We ran ωB97X-D3(BJ) on gaseous TiHCl3⁺ (doublet, rearranged, cation of: trichlorohydridotitanium) and found that its internuclear separation R(Ti–H) is 2.969 Å and its distance between the closest pair of titanium and chlorine atoms is 2.143 Å.
When interstitial H paired with Ti substituting for Al in Al (No. 225) (108 atoms in the defect-free supercell) is calculated with r2SCAN meta-GGA, the pair separation r(Ti–H) for the most stable structure identified is 1.79 Å.
We ran ωB97X-D3(BJ) on the gas-phase ligand exchange TiCpCl3 + AlH3 → TiHCpCl2 + AlH2Cl and found that its r(Ti–H) for the bond formed in the first product is 1.65 Å, its Ti–H Mayer bond order in the first product (new bond) is 0.93, its charge on Ti in the first product from Hirshfeld population analysis is 0.33 e, its Al-Cl bond length in the second product (bond formed by the reaction) is 2.10 Å, its Mayer bond order of the second product's new aluminum–chlorine bond is 1.18 and its q<sub>Hirshfeld</sub>(Al) in product 2 is 0.52 e.
We ran ωB97X-D3(BJ) on TiCl<sub>4</sub> + BH<sub>3</sub> → TiHCl<sub>3</sub> + BH<sub>2</sub>Cl (gas-phase ligand exchange) and found that its r(Ti–H) for the bond formed in the first product is 1.65 Å, its Ti–H Mayer bond order in the first product (new bond) is 0.97 and its charge on Ti in the first product from Hirshfeld population analysis is 0.44 e.